First-principles data

ωB97X-D3(BJ) gives the gas-phase oxidative addition WCp2 + GeH4 → WH(GeH3)Cp2 a Hirshfeld charge of W in the first reactant of 0.20 e, a r(Ge-H) for the reacting bond of reactant 2 of 1.53 Å, a MBO of the reacting Ge–H bond in reactant 2 of 0.96 and a Hirshfeld partial charge on the Ge atom of the second reactant of 0.24 e.

HSE06-D3//r2SCAN+rVV10 gives B$_2$H$_6$ adsorbed on the clean β-Si$_3$N$_4$(0001) surface (coverage 0.67 per nm², reacted: split into B2H5 (on N and Si) and H (on Si), 2 B-H bonds opened) (remark: not checked against measurements; the surface is metastable, as it has a lower form; other products may be lower) an E$_{ads}$ for reactive adsorption from the gas phase (negative if exothermic) of -4.31 eV.

r²SCAN gives Ni$_\text{N}$ in Ta$_5$N$_6$ in P6$_3$/mcm a QTAIM atomic charge q(Ni) of -0.19 e, a Ni site moment, m(Ni) of 0 Bohr magnetons, a trace of the relaxation volume tensor of 2.6 Å³, a shortest nickel-nitrogen distance of 2.19 Å and a shortest nickel-tantalum distance of 2.51 Å.

transition-state theory with Eckart tunneling on ωB97M-V//ωB97X-D3(BJ) gives the gas-phase reaction Ru(C2H5)Cp(CO)2 + Si(OH)(NH2)3 → Ru(OSi(NH2)3)Cp(CO)2 + C2H6 (second reactant: a molecular model of a silanol on nitride; surface modeled: silicon nitride) (remark: not checked against measurements; another of the model's groups binds in the highest saddle, which may lie too low) a decadic logarithm of the fraction of reactive collisions in the infinite-pressure limit at 100 °C of -28.8, a decadic logarithm of the fraction of reactive collisions in the infinite-pressure limit at 200 °C of -24.6, a decadic logarithm of the fraction of reactive collisions in the infinite-pressure limit at 300 °C of -21.7 and a decadic logarithm of the fraction of reactive collisions in the infinite-pressure limit at 400 °C of -19.7.